| Compound | System | Method | Remark | Result |
|---|---|---|---|---|
| amorphous In-Ga-Zn oxide (In:Ga:Zn = 1:2:1) | O atom (bonded to 1 In, 2 Ga and 1 Zn; 2.54 Å from the defect) at interstitial H (charge +1; as a hydroxyl; nearest metals Zn at 2.3 Å, In at 2.4 Å, Ga at 2.6 Å, In at 2.6 Å and Ga at 2.8 Å) | r²SCAN | such values missed their lab check; a learned potential made the glass | ¹⁷O quadrupole coupling constant (C_Q) 2.19 MHz; quadrupolar asymmetry 0.73 |
| In-Ga-O in the amorphous phase (In:Ga at. ratio 2:1) | O atom (bonded to 2 In and 1 Ga at 1.84 to 2.10 Å), non-defective cell, melt-quench realization 7 | HSE06 on r2SCAN geometries | such values missed their lab check; a learned potential made the glass | ¹⁷O quadrupole coupling constant (C_Q) 5.78 MHz |
| amorphous In-Zn oxide (In:Zn = 1:3) | O atom (bonded to 1 In and 3 Zn; to 1 In and 4 Zn without the defect; 1.76 Å from the defect) at interstitial H (charge -1; as a hydroxyl; nearest metals Zn at 2.3 Å, Zn at 2.4 Å, Zn at 2.5 Å, Zn at 2.5 Å and Zn at 2.5 Å) | LAK on r2SCAN geometries | such values missed their lab check; a learned potential made the glass; it may ionize in a larger cell; metals trap two of the electrons, and in HSE06 such forms are almost never as stable as charge +1 | ¹⁷O quadrupole coupling constant (C_Q) 3.11 MHz |
| Ga-Zn-O in the amorphous phase (Ga:Zn at. ratio 5:1) | O atom (bonded to 4 Ga at 1.89 to 2.04 Å), non-defective cell, melt-quench realization 8 | HSE06 on r2SCAN geometries | such values missed their lab check; a learned potential made the glass | ¹⁷O quadrupole coupling constant (C_Q) 1.67 MHz |
| amorphous In-Ga-Zn-O (In:Ga:Zn = 2:3:1) | O atom (bonded to 3 Ga; 2.49 Å from the defect) at interstitial H (charge -1; as H on metal; nearest metals Ga at 1.7 Å, In at 2.2 Å, Ga at 2.8 Å, Zn at 2.9 Å and In at 3.0 Å) | HSE06 on r2SCAN geometries | such values missed their lab check; a learned potential made the glass; usually not the lowest form at this charge; includes a lasting rearrangement of the glass | ¹⁷O quadrupole coupling constant (C_Q) 5.39 MHz |
| In-Zn-O in the amorphous phase (In:Zn at. ratio 2:1) | O atom (bonded to 3 In and 1 Zn at 2.04 to 2.21 Å), non-defective cell, melt-quench realization 5 | HSE06 on r2SCAN geometries | such values missed their lab check; a learned potential made the glass | ¹⁷O quadrupole coupling constant (C_Q) 1.34 MHz |
| In-Ga-O in the amorphous phase (In:Ga at. ratio 3:1) | O atom (neighbours Ga at 1.85 Å (which has 4 O), In at 2.16 Å (5 O), In at 2.24 Å (3 O); 3.08 Å from the defect) at an O vacancy (charge 0; the missing O was bonded to 3 In; nearest metals In at 1.6 Å, In at 2.2 Å, In at 2.6 Å, In at 2.8 Å and Ga at 3.0 Å) | LAK on r2SCAN geometries | such values missed their lab check; a learned potential made the glass | ¹⁷O quadrupole coupling constant (C_Q) 3.00 MHz; quadrupolar asymmetry 0.40 |
| Ga-Zn-O in the amorphous phase (Ga:Zn at. ratio 2:1) | O atom (bonded to 1 Ga and 2 Zn; 3.19 Å from the defect) at interstitial H (charge -1; as H on metal; nearest metals Zn at 1.7 Å, Zn at 1.7 Å, Ga at 2.5 Å, Ga at 3.1 Å and Ga at 3.3 Å) | r²SCAN | such values missed their lab check; a learned potential made the glass; usually not the lowest form at this charge; includes a lasting rearrangement of the glass | ¹⁷O quadrupole coupling constant (C_Q) 4.70 MHz; quadrupolar asymmetry 0.80 |
| amorphous In-Ga-Zn-O (In:Ga:Zn = 2:1:3) | O atom (bonded to 1 In, 1 Ga and 2 Zn; 2.88 Å from the defect) at an O vacancy (charge +2; the missing O was bonded to 2 In and 2 Zn; nearest metals In at 2.3 Å, In at 2.6 Å, Zn at 2.7 Å, Zn at 3.0 Å and Zn at 3.1 Å) | LAK on r2SCAN geometries | such values missed their lab check; a learned potential made the glass | ¹⁷O quadrupole coupling constant (C_Q) -2.46 MHz |
| amorphous In-Ga-Zn-O (In:Ga:Zn = 1:3:6) | O atom (bonded to 1 Ga and 2 Zn; 2.69 Å from the defect) at an O vacancy with one H 4.0 Å away (charge -1; as H on metal; the missing O was bonded to 2 Ga and 2 Zn; the metals nearest to the vacant site are Ga at 1.3 Å, Zn at 1.8 Å, Zn at 2.0 Å, Zn at 3.1 Å and Ga at 3.6 Å) | HSE06 on r2SCAN geometries | such values missed their lab check; a learned potential made the glass; metals trap two of the electrons, and in HSE06 such forms are almost never as stable as charge +1; includes a lasting rearrangement of the glass | ¹⁷O quadrupole coupling constant (C_Q) 5.77 MHz |
| amorphous In-Ga-Zn oxide (In:Ga:Zn = 1:4:1) | O atom (bonded to 1 In and 2 Ga; 2.63 Å from the defect) at an O vacancy holding one H (charge -1; as H on metal; the missing O was bonded to 1 In, 1 Ga and 1 Zn; nearest metals Ga at 1.5 Å, In at 1.8 Å, Zn at 2.3 Å, In at 3.4 Å and Ga at 3.6 Å) | r²SCAN | such values missed their lab check; a learned potential made the glass; metals trap two of the electrons, and in HSE06 such forms are almost never as stable as charge +1 | ¹⁷O quadrupole coupling constant (C_Q) 4.67 MHz; quadrupolar asymmetry 0.38 |
| a-Ga2O3 | O atom (bonded to 2 Ga; to 3 Ga without the defect; 2.53 Å from the defect) at an O vacancy (charge +2; the missing O was bonded to 3 Ga; nearest metals Ga at 2.4 Å, Ga at 2.5 Å, Ga at 2.7 Å, Ga at 3.1 Å and Ga at 3.7 Å) | LAK on r2SCAN geometries | such values missed their lab check; a learned potential made the glass; includes a lasting rearrangement of the glass | ¹⁷O quadrupole coupling constant (C_Q) 4.66 MHz |
| Ga-Zn-O in the amorphous phase (Ga:Zn at. ratio 1:1) | O atom (bonded to 1 Ga and 2 Zn; 3.24 Å from the defect) at interstitial H (charge +1; as a hydroxyl; nearest metals Ga at 2.4 Å, Zn at 2.4 Å, Ga at 3.0 Å, Zn at 3.1 Å and Zn at 3.5 Å) | r²SCAN | such values missed their lab check; a learned potential made the glass; the sign means little, as η is near 1 | ¹⁷O quadrupole coupling constant (C_Q) -4.11 MHz; quadrupolar asymmetry 0.93 |
| In-Ga-O in the amorphous phase (In:Ga at. ratio 1:2) | O atom (neighbours Ga at 2.02 Å (which has 4 O), In at 2.10 Å (5 O), Ga at 2.20 Å (5 O), In at 2.23 Å (5 O); 2.4 Å from the defect) at an O vacancy (charge 0; the missing O was bonded to 3 In and 1 Ga; nearest metals Ga at 1.8 Å, In at 2.0 Å, In at 2.0 Å, In at 2.8 Å and In at 3.6 Å) | HSE06 on r2SCAN geometries | such values missed their lab check; a learned potential made the glass | ¹⁷O quadrupole coupling constant (C_Q) 3.30 MHz; quadrupolar asymmetry 0.74 |
| In-Zn-O in the amorphous phase (In:Zn at. ratio 1:2) | O atom (bonded to 1 In and 3 Zn at 1.90 to 2.24 Å), non-defective cell, melt-quench realization 7 | r²SCAN | such values missed their lab check; a learned potential made the glass | ¹⁷O quadrupole coupling constant (C_Q) 3.59 MHz; quadrupolar asymmetry 0.87 |
| amorphous In-Ga-Zn oxide (In:Ga:Zn = 3:2:1) | O atom (bonded to 2 In, 1 Ga and 1 Zn at 1.96 to 2.34 Å), defect-free, quenched sample 6 | r²SCAN | such values missed their lab check; a learned potential made the glass; the sign means little, as η is near 1 | ¹⁷O quadrupole coupling constant (C_Q) 2.48 MHz; quadrupolar asymmetry 0.96 |
| amorphous In-Ga-Zn-O (In:Ga:Zn = 3:1:1) | O atom (bonded to 1 Ga and 2 Zn; 2.71 Å from the defect) at an O vacancy with one H 2.1 Å away (charge -1; as H on metal; the missing O was bonded to 1 In and 3 Zn; the metals nearest to the vacant site are Zn at 1.6 Å, Zn at 1.9 Å, In at 2.0 Å, Zn at 2.7 Å and Zn at 3.3 Å) | r²SCAN | such values missed their lab check; a learned potential made the glass; it may ionize in a larger cell; metals trap two of the electrons, and in HSE06 such forms are almost never as stable as charge +1; the sign means little, as η is near 1 | ¹⁷O quadrupole coupling constant (C_Q) 4.35 MHz; quadrupolar asymmetry 0.96 |
| a-InGaZnO4 | O atom (bonded to 2 In and 1 Zn; 2.79 Å from the defect) at an O vacancy holding one H (charge -1; as H on metal; the missing O was bonded to 3 In; nearest metals In at 1.7 Å, In at 1.8 Å, In at 2.2 Å, Zn at 3.1 Å and In at 3.2 Å) | LAK on r2SCAN geometries | such values missed their lab check; a learned potential made the glass; it may ionize in a larger cell; metals trap two of the electrons, and in HSE06 such forms are almost never as stable as charge +1 | ¹⁷O quadrupole coupling constant (C_Q) 3.82 MHz |
| In-Zn-O in the amorphous phase (In:Zn at. ratio 1:1) | O atom (bonded to 3 In and 1 Zn; 2.47 Å from the defect) at an O vacancy holding one H (charge -1; as H on metal; the missing O was bonded to 1 In and 2 Zn; nearest metals Zn at 1.7 Å, In at 1.9 Å, Zn at 2.0 Å, Zn at 3.1 Å and Zn at 3.4 Å) | r²SCAN | such values missed their lab check; a learned potential made the glass; it may ionize in a larger cell; metals trap two of the electrons, and in HSE06 such forms are almost never as stable as charge +1 | ¹⁷O quadrupole coupling constant (C_Q) -3.92 MHz; quadrupolar asymmetry 0.71 |
| In-Zn-O in the amorphous phase (In:Zn at. ratio 5:1) | O atom (bonded to 3 In and 1 Zn; 3.36 Å from the defect) at an O vacancy with one H 2.8 Å away (charge -1; as H on metal; the missing O was bonded to 3 In; the metals nearest to the vacant site are In at 1.5 Å, In at 1.9 Å, In at 2.3 Å, In at 2.8 Å and In at 3.4 Å) | HSE06 on r2SCAN geometries | such values missed their lab check; a learned potential made the glass; metals trap two of the electrons, and in HSE06 such forms are almost never as stable as charge +1; the sign means little, as η is near 1 | ¹⁷O quadrupole coupling constant (C_Q) -2.31 MHz |
| amorphous In-Zn oxide (In:Zn = 1:5) | O atom (bonded to 1 In and 3 Zn; 2.54 Å from the defect) at an O vacancy holding one H (charge +1; as H on metal; the missing O was bonded to 1 In and 3 Zn; nearest metals Zn at 2.1 Å, Zn at 2.2 Å, Zn at 2.4 Å, In at 2.4 Å and Zn at 3.1 Å) | LAK on r2SCAN geometries | such values missed their lab check; a learned potential made the glass | ¹⁷O quadrupole coupling constant (C_Q) -1.47 MHz |
| a-In2O3 | O atom (bonded to 4 In; 3.36 Å from the defect) at an O vacancy holding one H (charge +1; as H on metal; the missing O was bonded to 4 In; nearest metals In at 2.3 Å, In at 2.4 Å, In at 2.5 Å, In at 2.5 Å and In at 3.0 Å) | HSE06 on r2SCAN geometries | such values missed their lab check; a learned potential made the glass | ¹⁷O quadrupole coupling constant (C_Q) 1.90 MHz |
| In-Ga-O in the amorphous phase (In:Ga at. ratio 1:1) | O atom (bonded to 3 Ga at 1.87 to 1.93 Å), non-defective cell, melt-quench realization 5 | r²SCAN | such values missed their lab check; a learned potential made the glass | ¹⁷O quadrupole coupling constant (C_Q) 6.33 MHz; quadrupolar asymmetry 0.45 |
| amorphous In-Ga-Zn-O (In:Ga:Zn = 1:1:2) | O atom (bonded to 2 In and 2 Zn at 1.90 to 2.24 Å), non-defective cell, melt-quench realization 8 | HSE06 on r2SCAN geometries | such values missed their lab check; a learned potential made the glass | ¹⁷O quadrupole coupling constant (C_Q) 2.62 MHz |